Simulation summary

Task: estimate the SevenNet-l3i5 (machine-learned potential) result for Li₂SnGeSe₂S₂ (Cm).
Answer: ΘD (elastic) 198.3 K

Q: What does r2SCAN+rVV10 give for CsHSe (Pm)?
A: The ΘD (elastic) is 134.7 K.